Q: What does PBEsol (partly with r2SCAN force constants) + T-matrix and Boltzmann transport give for Mn(In) in zinc blende InP in No. 216 (q = -1, S = 5/2, without phonon–carrier scattering, n_def = 1×10²⁰ cm⁻³) (remark: the same calculation in r2SCAN missed its lab check on dopants that give free carriers; the defect's scattering is probably a little low; leaves out scattering by the defect's spin or reorientation; the change in the bonds probably reaches beyond the atoms calculated)?
A: The mean phonon-defect scattering rate from the force-constant change alone (0.5 THz) is 0.024 ns⁻¹, the mean phonon-defect scattering rate from the force-constant change alone (1 THz) is 0.64 ns⁻¹, the mean phonon-defect scattering rate from the force-constant change alone (1.5 THz) is 6.3 ns⁻¹, the mean phonon-defect scattering rate from the force-constant change alone (2 THz) is 28 ns⁻¹ and the mean phonon-defect scattering rate from the force-constant change alone (3 THz) is 3.5 ns⁻¹.

Q: What does transition-state theory on ωB97M-V//r2SCAN+rVV10 give for HfCl4 adsorbed on a full inhibitor layer of (dimethylamino)trimethylsilane (bound by SiMe3(NMe2) + H* → SiC3H9* + C2H7N; 2.5 per nm²), less one molecule per cell, on amorphous HfO2 film surface with an areal OH density of 6.7/nm² (10 Pa gas pressure, 1.19 nm² cell) (remark: not checked against measurements; one patch of a glass that a learned potential made; with estimated vibrations)?
A: The log10 of the equilibrium fractional coverage by the intact molecule, ignoring reactions (250 °C) is 0.0.